Computed values

formula	symmetry	system	theory	remark	density of states within about 0.4 eV of the Fermi level [states/eV per atom]	spin polarisation near the Fermi level [%]	net spin moment of the cell [μB]	largest spin moment on one atom [μB]
hexagonal Co1 Fe1	P-6m2	neutral Co vacancy, periodic cell with 36 atoms	PBEsol	doubtful: it relaxed to a cell whose proportions differ from the given one's by over 8%	1.554	9.21	5.061	1.561